{"compound": "Pb3Hf2O7", "space_group": "I4/mmm", "method": "HSE", "density [g/cm^3]": 10.12, "mean nearest-neighbour distance [angstrom]": 2.187, "a-axis length [angstrom]": 4.129, "unit-cell edge length c [angstrom]": 20.98, "average Pb-site bond length (first coordination sphere) [angstrom]": 2.855}
{"compound": "MgHf3N", "space_group": "Pm-3m", "method": "r²SCAN", "density [g/cm^3]": 10.80, "mean nearest-neighbour distance [angstrom]": 2.410, "a-axis length [angstrom]": 4.452, "mean distance between the hafnium site and the 2 closest atoms [angstrom]": 2.226}
{"compound": "BaMg3Te4", "space_group": "P63/mmc", "method": "r²SCAN", "density [g/cm^3]": 4.976, "mean nearest-neighbour distance [angstrom]": 3.056, "a-axis length [angstrom]": 4.361, "unit-cell edge length c [angstrom]": 29.20, "average Te-site bond length (first coordination sphere) [angstrom]": 3.017}
{"compound": "ScCoIr2B2", "space_group": "Cccm", "method": "r²SCAN", "density [g/cm^3]": 11.75, "mean nearest-neighbour distance [angstrom]": 2.272, "a-axis length [angstrom]": 5.183, "unit cell dimension b [angstrom]": 9.248, "unit-cell edge length c [angstrom]": 6.016, "average distance between Ir and its 4 nearest neighbours [angstrom]": 2.151}
{"compound": "La2Si2O7", "space_group": "C2/m", "method": "r²SCAN", "density [g/cm^3]": 4.580, "mean nearest-neighbour distance [angstrom]": 1.771, "a-axis length [angstrom]": 7.269, "unit cell dimension b [angstrom]": 9.491, "unit-cell edge length c [angstrom]": 4.772, "cell angle beta (conventional cell) [deg]": 100.8, "expt.": "La2Si2O7 (monoclinic, P21/c): density = 4.85 g/cm³"}
{"compound": "ZrNbCN", "space_group": "Pmma", "method": "r²SCAN", "density [g/cm^3]": 7.479, "mean nearest-neighbour distance [angstrom]": 2.250, "a-axis length [angstrom]": 5.426, "unit cell dimension b [angstrom]": 3.132, "unit-cell edge length c [angstrom]": 5.492, "mean distance between the zirconium site and the 6 closest atoms [angstrom]": 2.270}
{"compound": "ZrSSe", "space_group": "P63mc", "method": "HSE06+D3", "density [g/cm^3]": 4.490, "mean nearest-neighbour distance [angstrom]": 2.598, "a-axis length [angstrom]": 3.717, "unit-cell edge length c [angstrom]": 12.50, "minimum pair distance r_min around Zr sites [angstrom]": 2.554}
{"compound": "PdCu", "space_group": "R-3m", "method": "r²SCAN", "density [g/cm^3]": 10.56, "mean nearest-neighbour distance [angstrom]": 2.627, "a-axis length [angstrom]": 2.703, "unit-cell edge length c [angstrom]": 12.68, "mean distance between the copper site and the 12 closest atoms [angstrom]": 2.665}
{"compound": "YGe2", "space_group": "P6/mmm", "method": "r²SCAN", "density [g/cm^3]": 6.019, "mean nearest-neighbour distance [angstrom]": 2.742, "a-axis length [angstrom]": 4.361, "unit-cell edge length c [angstrom]": 3.922, "mean distance between the germanium site and the 3 closest atoms [angstrom]": 2.518, "expt.": "a = 3.935, c = 4.139 Å (AlB2 type)"}
{"compound": "Ti3Rh2Ag", "space_group": "P4/mmm", "method": "r²SCAN", "density [g/cm^3]": 8.089, "mean nearest-neighbour distance [angstrom]": 2.709, "a-axis length [angstrom]": 2.957, "unit-cell edge length c [angstrom]": 10.74, "average Ti-site bond length (first coordination sphere) [angstrom]": 2.838}
{"compound": "CoRu7", "space_group": "Fm-3m", "method": "GGA-PBEsol", "density [g/cm^3]": 12.23, "mean nearest-neighbour distance [angstrom]": 2.640, "a-axis length [angstrom]": 7.466, "mean distance between the ruthenium site and the 12 closest atoms [angstrom]": 2.640}
{"compound": "Ti2Ta4CN5", "space_group": "P3m1", "method": "r²SCAN", "density [g/cm^3]": 11.77, "mean nearest-neighbour distance [angstrom]": 2.191, "a-axis length [angstrom]": 2.945, "unit-cell edge length c [angstrom]": 16.93, "mean distance between the tantalum site and the 6 closest atoms [angstrom]": 2.218}
{"compound": "MnAu2Ga", "space_group": "Fm-3m", "system": "-1.2% uniaxial strain along [110]", "method": "r²SCAN", "density [g/cm^3]": 13.13, "mean nearest-neighbour distance [angstrom]": 2.765, "shortest center-to-vertex distance in the Au coordination polyhedron [angstrom]": 2.764, "maximum distance from Au to its first-shell neighbors [angstrom]": 2.781, "average Poisson strain [%]": 0.527}
{"compound": "Ru2GeAl", "space_group": "P4/mmm", "method": "r²SCAN", "density [g/cm^3]": 9.385, "mean nearest-neighbour distance [angstrom]": 2.578, "a-axis length [angstrom]": 2.992, "unit-cell edge length c [angstrom]": 5.966, "mean distance between the aluminum site and the 14 closest atoms [angstrom]": 2.773}
{"compound": "SrMgAgSi2", "space_group": "I-4m2", "method": "r²SCAN", "density [g/cm^3]": 4.354, "mean nearest-neighbour distance [angstrom]": 2.683, "a-axis length [angstrom]": 4.376, "unit-cell edge length c [angstrom]": 10.99, "mean distance between the silver site and the 4 closest atoms [angstrom]": 2.692}
{"compound": "Ca2Mn2Ge2C", "space_group": "C2/m", "method": "r²SCAN", "remark": "doubtful: the run may have ended in a false, metastable or unconverged electronic or spin state", "density [g/cm^3]": 4.664, "mean nearest-neighbour distance [angstrom]": 2.253, "a-axis length [angstrom]": 10.88, "unit cell dimension b [angstrom]": 4.037, "unit-cell edge length c [angstrom]": 7.126, "cell angle beta (conventional cell) [deg]": 127.8}
{"compound": "Sn2TiS5Se", "space_group": "Cm", "method": "r2SCAN+rVV10", "density [g/cm^3]": 4.283, "mean nearest-neighbour distance [angstrom]": 2.512, "a-axis length [angstrom]": 13.40, "unit cell dimension b [angstrom]": 3.606, "unit-cell edge length c [angstrom]": 8.749, "cell angle beta (conventional cell) [deg]": 105.8}
{"compound": "Hf3SnC", "space_group": "Pm-3m", "method": "r²SCAN", "density [g/cm^3]": 12.13, "mean nearest-neighbour distance [angstrom]": 2.437, "a-axis length [angstrom]": 4.501, "mean distance between the hafnium site and the 2 closest atoms [angstrom]": 2.251}
{"compound": "GeSbTe3", "space_group": "R-3", "method": "rVV10", "density [g/cm^3]": 5.690, "mean nearest-neighbour distance [angstrom]": 2.722, "a-axis length [angstrom]": 7.436, "unit-cell edge length c [angstrom]": 21.11, "average Te-site bond length (first coordination sphere) [angstrom]": 2.660}
{"compound": "NaCuHgGeSSe3", "space_group": "P1", "method": "r²SCAN", "density [g/cm^3]": 5.258, "mean nearest-neighbour distance [angstrom]": 2.406, "a-axis length [angstrom]": 5.851, "unit cell dimension b [angstrom]": 5.910, "unit-cell edge length c [angstrom]": 7.015, "mean distance between the germanium site and the 4 closest atoms [angstrom]": 2.356}
{"compound": "Ge2BiNbO6", "space_group": "R3", "method": "r2SCAN+rVV10", "density [g/cm^3]": 5.712, "mean nearest-neighbour distance [angstrom]": 1.994, "a-axis length [angstrom]": 5.396, "unit-cell edge length c [angstrom]": 18.78, "mean distance between the germanium site and the 3 closest atoms [angstrom]": 1.957}
{"compound": "KNa2P", "space_group": "Fm-3m", "method": "GGA-PBEsol", "density [g/cm^3]": 2.098, "mean nearest-neighbour distance [angstrom]": 3.102, "a-axis length [angstrom]": 7.163, "mean distance between the phosphorus site and the 8 closest atoms [angstrom]": 3.102}
{"compound": "La2Co5PtAl4", "space_group": "Cmmm", "method": "GGA-PBEsol", "density [g/cm^3]": 7.843, "mean nearest-neighbour distance [angstrom]": 2.516, "a-axis length [angstrom]": 5.272, "unit cell dimension b [angstrom]": 9.358, "unit-cell edge length c [angstrom]": 7.514, "average distance between Pt and its 8 nearest neighbours [angstrom]": 2.599}
{"compound": "In2Al5N4As3", "space_group": "Cm", "method": "r²SCAN", "density [g/cm^3]": 4.767, "mean nearest-neighbour distance [angstrom]": 2.061, "a-axis length [angstrom]": 15.39, "unit cell dimension b [angstrom]": 3.546, "unit-cell edge length c [angstrom]": 8.809, "cell angle beta (conventional cell) [deg]": 110.8}